DFT results

Within LDA, Y–Gd co-doped polar o-phase HfO2 (Pca2_1) with Y on 6.25% and Gd on 6.25% of cation sites, compensated by vacancies on 3.12% of O sites (zero stress, single Hf28Y2Gd2O62 SQS cell, homogeneous polarization switching with polar and spacer layers interchanged) (remark: the same calculation in r2SCAN+rVV10 missed its lab check; real films switch at far lower fields) is found to have an intrinsic coercive field from the path's steepest slope (forward) of 7.8 MV/cm and an intrinsic coercive field from the path's steepest slope (backward) of 2.2 MV/cm. Within rev-vdW-DF2, an ordered monolayer of the carboxylic acid C5H10O2 (R-COOH → RCOO* + ½ H2, R = butyl) on pristine RuAl(110) (remark: not checked against measurements; r2SCAN+rVV10's magnetism here may be an artefact; a small difference, which magnifies errors) is found to have a reaction energy per added molecule (on going from 3.19 to 3.99 per nm², negative if favourable) of -1.3 eV and a reaction energy per added molecule (on going from 3.99 to 5.32 per nm², negative if favourable) of -1.6 eV. A C-on-Si antisite paired with a C-on-Si antisite in β-carborundum (3C polytype, charge +1, spin 1/2, about Cs symmetry, nucleus: C with 1 C at 1.57 Å and 2 Si at 1.90 Å, with the most spin) was studied in DD-PBE0 on HSE06 geometries, where its isotropic ¹³C hyperfine coupling a equals 90.4 MHz, its axial ¹³C hyperfine coupling b (A∥ = a + 2b) equals 60.4 MHz and its net spin on the atom (in its Voronoi cell) equals 0.654 electrons. Within rev-vdW-DF2, the CH2C(CH2)NH2 adsorbate on a Ni/Si-terminated NiSi(010) slab (bulk axes b < a < c) is found to have a net Bader charge on the adsorbate of -0.62 e, a work function change on adsorption (one adsorbate per 1.16 nm²) of -1.00 eV and a highest harmonic wavenumber of the adsorbate of 3463 cm-1. Within ωB97X-D3(BJ), the gas-phase ligand-exchange reaction RhF6 + Zn(C2H5)2 → Rh(C2H5)F5 + Zn(C2H5)F (remark: a species has a lower, rearranged form; a species is a high-lying quartet, not what would really form) is found to have a Rh-C distance (new bond in the first product) of 2.31 Å, a Rh-C Mayer bond order (new bond in the first product) of 0.56 and a Hirshfeld charge on the Rh in the first product of 0.84 e. [Ce(C4H5NO4)(H2O)6]⁺(aq) (tricapped trigonal prismatic, doublet, ligand bound by 1 amine N and 2 carboxyl O; ligand, in any protonation state: L-aspartate) was studied in ωB97M-V/SMD//B3LYP-D4 with no outer waters, where its lowest Wiberg bond order from Ce to the ligand's carboxyl O equals 0.42, its highest Wiberg bond order from Ce to the ligand's carboxyl O equals 0.46, its Wiberg bond order from Ce to the ligand's amine N equals 0.34, its lowest Wiberg bond order from Ce to water equals 0.24 and its highest Wiberg bond order from Ce to water equals 0.28. C on O's site next to Cl on O's site in monoclinic ZrO2 in P21/c (charge 0, spin 1/2, on the O site with 4 Zr at a mean 2.21 Å and the O site with 3 Zr at a mean 2.09 Å, about C1 symmetry, nucleus: Zr with 6 O at 2.07 to 2.36 Å and 1 C at 2.21 Å, 2.21 Å from the atom with the most spin) was studied in HSE (remark: this charge is never the stable one; the isotropic part is numerically unsure by about 3 MHz; the isotropic part lacks core polarization), where its principal ⁹¹Zr hyperfine value (smallest in size) equals -92.9 MHz, its principal ⁹¹Zr hyperfine value (middle in size) equals -93.0 MHz and its principal ⁹¹Zr hyperfine value (largest in size) equals -146 MHz. A F dopant on a Te site in cadmium(II) telluride (global-minimum configuration found for each charge state) was studied in r²SCAN (remark: not checked against measurements), where its lowest principal value of the elastic dipole (positive if it expands the crystal) (charge -1, Fermi level at the valence band top) equals -11.8 eV, its middle principal value of the elastic dipole (positive if it expands the crystal) (charge -1, Fermi level at the valence band top) equals -10.0 eV and its highest principal value of the elastic dipole (positive if it expands the crystal) (charge -1, Fermi level at the valence band top) equals -6.9 eV. B diffusion in W (bulk) was studied in RPBE (remark: the same calculation in r2SCAN missed its lab check), where its energy of the substitutional B above the most stable state of B there equals 0.55 eV and its energy of the interstitial B above the most stable state of B there equals 0.00 eV. the gas-phase dissociative electron attachment e⁻ + SeCl(NHtBu) → SeCl + NHtBu⁻ was studied in ωB97M-V//ωB97X-D3(BJ) (remark: not checked against measurements), where its thermochemical threshold energy at 0 K equals 1.77 eV. Within r2SCAN on HSE06 geometries, Tc on Sn's site in rutile SnO2 in P42/mnm (charge +1, spin 1, about C2h symmetry, nucleus: Tc with 6 O at 1.94 to 1.99 Å, part of the defect and with the most spin) is found to have a net spin on the atom (in its Voronoi cell) of 1.579 electrons. Hf(cyclo[CCHCHCHCH])Cl adsorbed on Hf/N-terminated HfN(100) was studied in rev-vdW-DF2 (remark: this method missed its lab check), where its formation energy (against Hf(s), CH4(g), HCl(g) and H2(g)) equals 2.11 eV. Within LAK on r2SCAN geometries, Zn2SnO4 (P4122) with Sb on 12.5% of the Sn sites (1.5×10²¹ cm⁻³) (periodic array of neutral dopants, at the undoped r2SCAN lattice, no spin-orbit coupling) (remark: not checked against measurements) is found to have a shift of the valence band edge on doping (aligned at the host's cores) of -0.059 eV, a spectral weight kept by the valence band edge of 99 %, a share of the valence band edge on Sb of 0.1 %, a shift of the conduction band edge on doping (aligned at the host's cores) of -0.156 eV, a spectral weight kept by the conduction band edge of 98 % and a share of the conduction band edge on Sb of 6.0 %. the reaction Ni(CH3CH(CH2)CH3)Cl* + H* → NiCl* + CH3CH(CH3)CH3* on Al-terminated Ni2Al3(10-11) was studied in harmonic transition-state theory on optB88-vdW//rev-vdW-DF2 (remark: the same calculation in rev-vdW-DF2 missed its lab check on barriers; the path may rise further; only an estimate, as no saddle converged), where its log10 of the forward rate constant in s⁻¹ (200 °C, per site at unit coverages) equals 1.0, its log10 of the forward rate constant in s⁻¹ (300 °C, per site at unit coverages) equals 3.1, its log10 of the forward rate constant in s⁻¹ (400 °C, per site at unit coverages) equals 4.6 and its log10 of the backward rate constant in s⁻¹ (300 °C, per site at unit coverages) equals 4.1. N_Si + H near the HfO2/Si(001) interface (at a depth of 1.8 Å in Si, measured from interface 1 between its upper (001) face and HfO2) was studied in HISS (remark: one site in one model; shallow levels aren't counted; includes a wider rearrangement of the stack; its depth differs with its charge), where its stable charge across the gap of Si equals 0.00 e. Within HSE, a Ba dopant on an Y site in monoclinic Al3N4Y in Cm, no. 8 (atomically ordered alloy) (remark: not checked against measurements) is found to have a highest stable charge of 1 e and a lowest stable charge of -1 e.